First-principles data

Zn3TeO6 (space group C2/c) was studied in r2SCAN, where its density equals 6.07 g/cm³, its signed distance to the hull of all other phases (positive above) equals -48 meV atom⁻¹ and its cohesive energy (E_coh) equals 3.85 eV atom⁻¹.
Within r2SCAN+rVV10, Ag2TeO2 (space group P-3m1) is found to have a net magnetization of 0.00 μB/atom.